DFT results

DFT-r2SCAN gives the (100) surface of Y3Ir in Pnma (ending in 2 Y over Ir) an electron work function of 2.8 eV. DFT-HSE06 predicts that the (10$\bar{1}$0) facet of w-boron nitride (BN termination above BN, from the bulk band edges) has an ionization potential (IP) of 7.1 eV. DFT-r2SCAN predicts that the (001) surface of TmPt2Si2 in I4/mmm (ending in half a plane of Tm over Si) has a Δz of surface Tm (positive away from the slab center) of -0.38 Å. DFT-r2SCAN predicts that the nitrogen-germanium pair (N$_{O}$–Ge$_{Ga}$) in β-gallia (remark: the host may rearrange around Ge_Ga–N_O(+3)) has a triple donor level (2+/3+) above E$_{v}$ of -0.17 eV. DD-RSH-CAM gives the sulfur vacancy (V$_{S}$) in AgAlS$_{2}$ (silver aluminum disulfide) in P3m1 (remark: further charges may be stable; The perfect crystal gains by a distortion that a defect or a carrier set off in another calculation, so it is probably unstable at 0 K, and these numbers are for the undistorted form) a transition level (0/2+) above E$_{v}$ of 1.99 eV and a transition level (0/2+) below E$_{c}$ of 1.11 eV. DFT-r2SCAN gives the tin-arsenic pair (Sn$_{Ga}$–As$_{N}$) in wurtzite gallium(III) nitride a lowest energy found at a separation of 3.23 Å relative to the nearest-neighbor pair (charge state +1) of -0.40 eV, a lowest energy found at a separation of 3.73 Å relative to the nearest-neighbor pair (charge state +1) of -0.24 eV, a lowest energy found at a separation of 3.74 Å relative to the nearest-neighbor pair (charge state +1) of -0.20 eV and a lowest energy found at a separation of 4.54 Å relative to the nearest-neighbor pair (charge state +1) of -0.08 eV. r2SCAN+U gives a random substitutional alloy of YCr$_{0.75}$P$_{0.25}$O$_{4}$ in I4$_{1}$22 an average volume per atom of 13 A^3/atom. r2SCAN with HSE06 band edges gives substitutional tellurium on the antimony site (Te$_{Sb}$) in CaCuSb in P6$_{3}$/mmc (Δμ at the growth limit of lowest defect ΔH$_{f}$) a defect formation energy ΔH$_{D}$,q (q = +1, E$_{F}$ = E$_{V}$) of 1.51 eV and a defect formation energy ΔH$_{D}$,q (q = 0, E$_{F}$ = E$_{V}$) of 1.79 eV. DFT-HSE06 gives the (101) facet of BaBAsS$_{4}$ in Pnma (S termination above 2 S, from the bulk band edges) an ionization potential (IP) of 6.5 eV. DFT-r2SCAN predicts that the (010) surface of CrB in Cmcm (ending in Cr over B) has an isotropic part of the surface stress tensor (positive for tension) of -0.3 N/m. DFT-r2SCAN predicts that the (001) surface of Ge7Si25 in P1 (ending in 4 Si over 4 Si, 4 Si and Ge2Si2, from the bulk band edges) has an electron affinity χ of 4.6 eV. r2SCAN with HSE06 band edges predicts that sulfur on the tellurium site (S$_{Te}$) in Cu$_{3}$VTe$_{3}$S in R3m (Δμ at the growth limit of lowest defect ΔH$_{f}$) has a formation energy with the Fermi level at midgap of 0.14 eV. r2SCAN with HSE06 band edges predicts that Ba on K's site in K3ErSi3O8(OH)2 in Pnma (site 4c at 0.13 0.25 0.08, in the growth that favours it most) has a defect formation energy ΔH$_{D}$,q (q = +1, E$_{F}$ = E$_{V}$) of -2.88 eV and a defect formation energy ΔH$_{D}$,q (q = 0, E$_{F}$ = E$_{V}$) of 3.56 eV. r2SCAN+rVV10 gives the (010) facet of TaS$_{4}$ in C2/c (S termination above 2 S) a Δz of surface S (positive away from the slab center) of 0.04 Å. DFT-HSE06 predicts that copper interstitial migration in ordered ferroelectric hafnium zirconate (+2 charge state, unpaired electrons: 1) (remark: this method missed its lab check) has a migration barrier along [1 0 0] of 1.95 eV. r2SCAN+rVV10 with HSE06 band edges predicts that substitutional lithium on the beryllium site (Li$_{Be}$) in K$_{4}$BeP$_{2}$ in R$\bar{3}$m (remark: further charges may be stable) has a number of unpaired electrons in the 0 charge state of 1 and a number of unpaired electrons in the -1 charge state of 0.00. r2SCAN with HSE06 band edges gives substitutional zirconium on the scandium site (Zr$_{Sc}$) in orthorhombic scandium(III) molybdate (remark: further charges may be stable) an emission FWHM at room temperature for hole capture in charge state 0 of 0.77 eV. r2SCAN with HSE06 band edges gives substitutional tellurium on the arsenic site (Te$_{As}$) in Cd$_{2}$SiAs$_{4}$ in Pnma (growth environment most conducive to this defect, lattice site 4c (0.1, 0.25, 0.96)) (remark: further charges may be stable) a defect formation energy ΔH$_{D}$,q (q = +1, E$_{F}$ = E$_{V}$) of 0.72 eV and a defect formation energy ΔH$_{D}$,q (q = 0, E$_{F}$ = E$_{V}$) of 1.48 eV. r2SCAN+rVV10 with HSE06 band edges gives substitutional nickel on the gallium site (Ni$_{Ga}$) in InGaAlSb$_{3}$ in Imm2 (Δμ at the growth limit of lowest defect ΔH$_{f}$) a formation energy with the Fermi level at midgap of 1.69 eV. DFT-r2SCAN gives the zirconium-zirconium pair (Zr$_{Al}$–Zr$_{Al}$) in α-aluminium oxide a complex binding energy ((Zr$_{Al}$–Zr$_{Al}$)$^{2+}$ from Zr$_{Al}^{1+}$ + Zr$_{Al}^{1+}$, positive if bound) of -0.29 eV, a complex binding energy ((Zr$_{Al}$–Zr$_{Al}$)$^{1+}$ from Zr$_{Al}^{0}$ + Zr$_{Al}^{1+}$, positive if bound) of 1.04 eV, a complex binding energy ((Zr$_{Al}$–Zr$_{Al}$)$^{0}$ from Zr$_{Al}^{0}$ + Zr$_{Al}^{0}$, positive if bound) of 1.67 eV, a complex binding energy ((Zr$_{Al}$–Zr$_{Al}$)$^{1-}$ from Zr$_{Al}^{1-}$ + Zr$_{Al}^{0}$, positive if bound) of 2.45 eV and a complex binding energy ((Zr$_{Al}$–Zr$_{Al}$)$^{2-}$ from Zr$_{Al}^{1-}$ + Zr$_{Al}^{1-}$, positive if bound) of 2.06 eV. DFT-r2SCAN predicts that the (110) surface of Nb6RuPd in Pm-3 (ending in half a plane of Nb over 2 Nb and RuPd) has a surface energy γ of 2.8 J/m2. r2SCAN+rVV10 predicts that a random alloy of CdTe0.743Se0.257 in F-43m has a mixing enthalpy of 7.5 meV/atom, an interaction parameter of mixing Ω$_{mix}$ of 0.079 eV per shared site, a crystallographic density D$_{x}$ of 5.74 g cm⁻³ and a relative volume of mixing ΔV$_{mix}$/V$_{Vegard}$ of -0.2 %. r2SCAN+rVV10 gives the (10$\bar{1}$0) facet of BaO (barium monoxide) in P6$_{3}$/mmc (BaO termination above BaO, from the bulk band edges) an electron affinity χ of 0.7 eV. Measurements on BaO (Fm-3m) find an electron affinity of 1 eV (single crystal, approximate value, optical). DFT-r2SCAN gives the (010) facet of Tl$_{2}$AlF$_{5}$ in Cmcm (half a layer of Tl termination above F) a surface energy γ of 0.2 J/m2. r2SCAN with HSE06 band edges predicts that substitutional chromium on the lithium site (Cr$_{Li}$) in Li$_{3}$BS$_{3}$ (lithium orthothioborate) in Pnma (8d: 0.17, 0.51, 0.6) (remark: further charges may be stable) has a 0–0 transition energy for hole capture starting from charge state 0 of 2.27 eV, a reorganization energy for hole capture by the q = 0 defect of 0.66 eV, a mean phonon energy ħω for hole capture at q = 0 of 42 meV, a lower limit of the Huang-Rhys parameter for hole capture at q = 0 of 15.8, a classical nonradiative hole-trapping barrier (defect charge 0 before capture) of 0.97 eV and a PL band maximum ħω_max for radiative capture of a VBM hole in charge state 0 of 1.60 eV. r2SCAN+rVV10 predicts that the (10$\bar{2}$) facet of Yb$_{2}$GeSe$_{4}$ in P2$_{1}$/m (Se termination above half a layer of Yb, half a layer of Yb, Se and Ge) has a Δz of surface Se (positive away from the slab center) of 0.01 Å. DFT-r2SCAN gives a neutral Mn vacancy in Mn4GaAl in P-1 (site 2i at 0.17 0.84 0.5, Mn-rich) a ΔE$_{f}$ without atomic relaxation of 1.47 eV and a total magnetic moment change ΔM of 4 μB. DFT-HSE06 predicts that C on N's site in Al3O3N in R-3m has a transition level (1+/3+) above E$_{v}$ of 0.54 eV, a transition level (1+/3+) below E$_{c}$ of 5.31 eV, a donor level (0/1+) above E$_{v}$ of 1.77 eV, a donor level (0/1+) below E$_{c}$ of 4.08 eV, an acceptor level (1-/0) above E$_{v}$ of 2.64 eV and an acceptor level (1-/0) below E$_{c}$ of 3.21 eV. DFT-HSE06 predicts that the vacancy-nitrogen pair (V$_{In}$–N$_{P}$) in zinc-blende indium(III) phosphide in F$\bar{4}$3m (remark: N_P–v_In can rearrange into a lower defect; v_In can rearrange into a lower defect) has a complex binding energy ((N$_{P}$–V$_{In}$)$^{2-}$ from N$_{P}^{0}$ + V$_{In}^{2-}$, positive if bound) of 0.21 eV and a complex binding energy ((N$_{P}$–V$_{In}$)$^{3-}$ from N$_{P}^{0}$ + V$_{In}^{3-}$, positive if bound) of 0.28 eV. DFT-r2SCAN gives Ca and Y on each other's sites in CaYPd4Al2 in P-6m2 (charge: 0) an E$_{f}$ (close antisite pair) of 0.05 eV. DFT-HSE06 gives substitutional nitrogen on the oxygen site (N$_{O}$) in α-BaHf(PO$_{4}$)$_{2}$ (8j site at (0.03, 0.26, 0.31)) a donor level (0/1+) above E$_{v}$ of 1.34 eV, a donor level (0/1+) below E$_{c}$ of 5.48 eV, an acceptor level (1-/0) above E$_{v}$ of 2.49 eV and an acceptor level (1-/0) below E$_{c}$ of 4.33 eV. r2SCAN+rVV10 with HSE06 band edges predicts that substitutional chromium on the magnesium site (Cr$_{Mg}$) in Mg$_{4}$Se$_{3}$S in Pmn2$_{1}$ (at (0, 0.15, 0) on Wyckoff site 2a, growth optimized to form this defect) has a defect formation energy ΔH$_{D}$,q (q = +2, E$_{F}$ = E$_{V}$) of -0.79 eV, a defect formation energy ΔH$_{D}$,q (q = +1, E$_{F}$ = E$_{V}$) of -0.44 eV, a defect formation energy ΔH$_{D}$,q (q = 0, E$_{F}$ = E$_{V}$) of 0.94 eV and a defect formation energy ΔH$_{D}$,q (q = -1, E$_{F}$ = E$_{V}$) of 3.90 eV.